{"formula": "ordered Sc3Cu2Al0.5In0.5", "sg": "I4/mmm, No. 139", "xc": "r2SCAN+SOC", "energy of mixing from Sc3Cu2Al and Sc3Cu2In in the P4/mmm structure [meV/atom]": 6.153}